Calculated properties

amorphous Hf92Mg8 oxide was studied in DFT-r2SCAN (remark: a learned potential made the glass), where its static dielectric constant equals 19.0.
Within r2SCAN+rVV10, amorphous SnO2-ZnO-HfO2 (35 mol% ZnO and 26 mol% HfO2, balance SnO2) (remark: a learned potential made the glass) is found to have a density of 7.161 g/cm³, a Young's modulus of 124 GPa, a mean coordination of the cations of 5.47, a mean bond length of 2.057 Å and a formation energy of -2.28 eV/atom.